Simulation summary

substitutional O on the N site at the 180° domain wall lying in the (213̄0) plane of wurtzite AlN, IDB* domain wall, kink-to-kink distance 2½ cells, step carried by the kinks already present, charge state q = +1, planar defect density of 1 per 82 Å² of wall | HSE06 on r2SCAN+rVV10 geometries (remark: not checked against measurements; uncorrected for its images' field, which can attract the wall) | barrier to the wall stepping through the defect in the more favorable direction: 0.849 eV | E_a for the wall step through the defect, harder direction: 0.851 eV | overall DW propagation barrier across the defect site (easier direction): 1.156 eV | overall activation energy for the domain wall to cross the defect, harder direction: 1.222 eV